[r2SCAN] elemental silicon, As(Si)-Ni(i) complex, net spin 0 μB at charge +1 and 1 μB at charge 0 (remark: the pair isn't bound at some charges; depends on the cell's size; such energies were too low in their lab check): E_em^vert (h⁺ capture, initial q = 0) = 0.72 eV, Franck-Condon photoionization energy for hole release from charge +1 = 0.75 eV
[HSE06] ZrSiO4 [I41/amd], C on O's site (remark: this charge state isn't settled): minimum C–O interatomic distance in charge state +6 = 1.22 Å, off-center displacement of C (charge state +6) = 1.97 Å, minimum C–O interatomic distance in charge state +4 = 1.13 Å, off-center displacement of C (charge state +4) = 1.01 Å, minimum C–O interatomic distance in charge state +1 = 1.48 Å, off-center displacement of C (charge state +1) = 0.85 Å